Simulation summary

MoWSnS6, 2D form by HSE12 (remark: doubtful: the k-mesh, or the interpolation on it, may be too coarse) → ionization potential 6.57 eV
potassium hexafluoroiridate(V) (KIrF6) (R-3m), (11-20) face, 15.2 Å thick by r2SCAN+rVV10 → ionization potential 7.36 eV
CuGe2P3(0 1 0) surface (Cc), 11.3 Å thick by HSEsol → ionization potential 5.07 eV
orthorhombic perovskite zinc metagermanate(1 0 0) surface, 7.6 Å thick by HSE06 hybrid DFT → ionization potential 7.65 eV
BiIn3Se(0 1 0) surface (P2_1/m), 8.9 Å thick by DFT-LDA → ionization potential 4.51 eV
InI2, (001) film, about 11 Å thick, with Cl for the outermost I by r2SCAN meta-GGA → ionization potential 6.47 eV
Ag2RbCl3, (010) thin film, roughly 8 angstroms thick, using the ordered phase's crystallographic axes by HISS → ionization potential 6.96 eV
Ti2GeO6(0 0 1) surface (P4_2/mnm), 8.8 Å thick by HISS → ionization potential 8.10 eV
K2CsCl3(0 1 0) surface (Immm), 13.1 Å thick by vdW-DF-C09 → ionization potential 5.67 eV
CrKCs2Br6(1 1 0) surface (Fm-3m), 7.9 Å thick by r2SCAN meta-GGA → ionization potential 6.02 eV
CaSr5O6(0 1 0) surface (C2/m), 5.4 Å thick by vdW-DF3-opt2 → ionization potential 3.09 eV
Zn2Cd2MgS5(0 1 0) surface (Cm), 3.9 Å thick by HSE06 hybrid DFT → ionization potential 6.85 eV
ScGeBiTe4 (R3m), 2D form, 1L by EV93 (remark: doubtful) → ionization potential 5.37 eV
MgCs2Cl4(1 0 0) surface (I4/mmm), 5.1 Å thick by MVS → ionization potential 6.33 eV
Ga2SeS (Pmn2_1), 2D form, number of layers: 2 by sX-LDA → ionization potential 6.27 eV
LuSeO3Cl(0 1 0) surface (Pnma), 10.2 Å thick by HISS → ionization potential 8.86 eV